Computed values

With PW6B95-D3(BJ)//ωB97X-D3(BJ), we obtain for the gas-phase conversion of NbCl₅ to Nb(SiHCl₂)Cl₄ via silylation by SiH₂Cl₂ with release of HCl (remark: not checked against measurements) an activation enthalpy at 298 K (from separated reactants, singlet path) of 110.3 kJ/mol.
With ωB97M-V//ωB97X-D3(BJ), we obtain for the gas-phase reaction Al(CH3)3 + Si(OH)2(OSiH3)2 → Al(OSi(OH)(OSiH3)2)(CH3)2 + CH4 (second reactant: a molecular model of a geminal silanol; surface modeled: silica) (remark: not checked against measurements) an activation enthalpy at 298 K (from separated reactants, singlet path) of -28.6 kJ/mol.